DFT results

Task: estimate the PBE result for the (10$\bar{1}$0) face of diiron silicide (Fe$_2$Si) in No. 164 (6.8 Å film).
Answer: electronic density of states near the Fermi level (within about 0.2 eV) 0.812 states/eV per atom, spin polarisation near the Fermi level -20.57 % and maximum site-projected spin moment 2.328 μB

Task: estimate the PBEsol result for the (100) face of Zr-Ga compound Zr$_3$Ga$_2$ in No. 127 (10.9 Å film).
Answer: electronic density of states near the Fermi level (within about 0.2 eV) 1.279 states/eV per atom

Q: What does PBEsol give for the (110) face of CsCl-type RuTi (13.1 Å film)?
A: The electronic density of states near the Fermi level (within about 0.2 eV) is 0.640 states/eV per atom.

Q: What does PBE give for the neutral V$_\text{Y}$ defect in yttrium lutetium oxide YLuO$_3$ in No. 155 (30-atom cell)?
A: The average outward relaxation of the first-neighbor shell around the defect is 0.307 Å and the maximum host-atom displacement Δr$_{max}$ is 0.473 Å.

Q: What does HSE06 give for the Pb$_\text{In}$ defect in a sheet of indium monotelluride (InTe) (5.56% Pb)?
A: The VBM depth below vacuum is 4.68 eV.

Q: What does SevenNet-0 (machine-learned potential) give for the gallium aluminum antimonide Ga$_5$AlSb$_6$ in No. 6?
A: The E$_{form}$ is -0.15 eV per atom.

Task: estimate the PBEsol result for the neutral V$_\text{O}$ defect in cobalt aluminate (CoAl$_2$O$_4$) in No. 227 (56-atom cell, from the pure elements).
Answer: E$_f$ 5.87 eV

Task: estimate the PBE result for the (001) face of C49 titanium disilicide (3.6 Å film).
Answer: surface energy per unit area 1.69 J/m2